First-principles data

We ran HSE06 on Pd2Te2Se (space group #11) and found that its calculated E_gap is 0.00 eV.
We ran r²SCAN shifted to the HSE06 gap on LiHfPdIn (space group #216) and found that its α_dir(589 nm) is 62 per μm and its ideal solar cell efficiency for a 0.5 μm thick absorber with direct absorption only is 11.3 %.